Task: estimate the EAM (force field) result for Co3Ag2Al (C2/m) (remark: without LO-TO splitting).
Answer: highest zone-center phonon 299 cm-1

Q: What does GGA-PBEsol give for ordered Mg0.4Cd0.6Se0.4Te0.6 (No. 44) (8 GPa) (remark: without LO-TO splitting)?
A: The highest zone-center phonon is 353 cm-1.

Task: estimate the HSE06 hybrid DFT result for Ti2Ir3Al (No. 123) (remark: without LO-TO splitting).
Answer: highest zone-center phonon 388 cm-1

Task: estimate the GGA-PBEsol result for Zr6Ge2Al (P-62m) (remark: without LO-TO splitting).
Answer: highest zone-center phonon 391 cm-1

Task: estimate the r2SCAN meta-GGA result for WRuCoPt (No. 47) (keeping the WRuCoNi lattice) (remark: without LO-TO splitting).
Answer: highest zone-center phonon 275 cm-1

Task: estimate the HSE06 hybrid DFT result for AlInO3 (No. 194) (remark: without LO-TO splitting).
Answer: highest zone-center phonon 785 cm-1

Task: estimate the HSE06 hybrid DFT result for BaNi3 (R-3m) (+1% uniaxial strain along [0001]) (remark: without LO-TO splitting).
Answer: highest zone-center phonon 145 cm-1

Q: What does HSE06 hybrid DFT give for HfZrV2Ge2 (I4mm) (remark: without LO-TO splitting)?
A: The highest zone-center phonon is 297 cm-1.